First-principles data

the reaction Ru(C6H6)(tmm)* → Ru(CH2C(CH)CH2)(C6H6)* + H* on Ru(0001) precovered with 7.5 CO per nm², 1.59 nm² cell, tmm: trimethylenemethane; r2SCAN+rVV10//rev-vdW-DF2 (remark: the same calculation in rev-vdW-DF2 missed its lab check on clean surfaces' barriers; any barrier to entering the layer is left out); transition-state level on the energy profile, with the gas-phase reactant as zero -1.74 eV
reaction Rh(EtCp)(cod)* → Rh(cyclo[C(CHCH3)CHCHCHCH])(cod)* + H* on Rh(211) precovered with 11.2 H per nm², 1.78 nm² cell, cod: 1,5-cyclooctadiene; optB88-vdW//rev-vdW-DF2 (remark: the same calculation in rev-vdW-DF2 missed its lab check on clean surfaces' barriers); transition-state level on the energy profile, with the gas-phase reactant as zero -1.53 eV; transition-state destabilisation relative to the clean surface, both energies referenced to the gas (positive = less stable) 1.05 eV
MoF$_6$(a) → MoF$_5$(a) + F(a) on the Mo(110) surface with a preadsorbed aluminum density of 14.3 atoms/nm², A = 1.12 nm²; RPBE//rev-vdW-DF2 (remark: the saddle is mainly another motion than the bond's breaking); transition-state level on the energy profile, with the gas-phase reactant as zero -2.27 eV